Calculated properties

D019 MoCo$_3$, ε_[1-100] = -1%, uniaxial; DFT (r2SCAN); N(E) within ~0.2 eV of E$_F$ 0.673 states/eV per atom; spin polarisation in the vicinity of the Fermi level 21.24 %; maximum local spin moment 0.724 μ_B
Ag$_7$Pt (space group #12); HISS; N(E) within ~0.2 eV of E$_F$ 0.236 states/eV per atom
V2MoSn (space group Ama2), +1.5% biaxial strain in the (010) plane, other dimensions held; DFT (PBEsol) (remark: doubtful: the average over energy may be far from the value at the Fermi level itself, and can even change the other way); N(E) within ~0.2 eV of E$_F$ 0.660 states/eV per atom
Ti$_4$PbC$_2$Se (space group #187), same cell size and shape as Zr$_4$PbC$_2$Se; DFT-LDA; N(E) within ~0.2 eV of E$_F$ 0.575 states/eV per atom
Cu2SnSb (space group P-6m2), on the lattice of Ni2SnSb; DFT (r2SCAN); N(E) within ~0.2 eV of E$_F$ 0.333 states/eV per atom
PtLi$_8$ (space group #139), ε$_{biax}$ = -1.2% in the (001) plane; DFT (PBEsol); N(E) within ~0.2 eV of E$_F$ 0.398 states/eV per atom; E(ε) − E(0) 0.636 meV per atom; mean in-plane normal stress in the tension-positive convention -0.232 GPa
Rh$_3$IrAl$_4$ (space group #123); DFT (r2SCAN); N(E) within ~0.2 eV of E$_F$ 0.265 states/eV per atom; Hill-averaged shear modulus G$_H$ 115.8 GPa; Hill-averaged Young's modulus 296.2 GPa; single-crystal elastic constant C11 362.9 GPa; single-crystal elastic constant C12 152.8 GPa; single-crystal elastic constant C13 155.4 GPa
AlB$_2$ (space group #191), ε_[1-100] = -1%, uniaxial; hybrid DFT (HSE06); N(E) within ~0.2 eV of E$_F$ 0.107 states/eV per atom; E(ε) − E(0) 1.523 meV per atom; longitudinal stress in uniaxial tension (+) or compression (−) -5.645 GPa
TiNbNi$_2$Zn$_2$ (space group #164), ε$_{biax}$ = -0.75% in the (0001) plane; DFT (PBEsol); N(E) within ~0.2 eV of E$_F$ 0.453 states/eV per atom; E(ε) − E(0) 2.159 meV per atom; mean in-plane normal stress in the tension-positive convention -2.930 GPa
Hf5Al2N3 (space group R-3m), +0.5% uniaxial strain along [11-20]; hybrid DFT (HSE06); N(E) within ~0.2 eV of E$_F$ 0.266 states/eV per atom
Pb2PtO2F2 (space group I4/mmm); DFT (r2SCAN); N(E) within ~0.2 eV of E$_F$ 0.309 states/eV per atom
Hf$_2$RuGe (space group #11); DFT (PBEsol); N(E) within ~0.2 eV of E$_F$ 0.444 states/eV per atom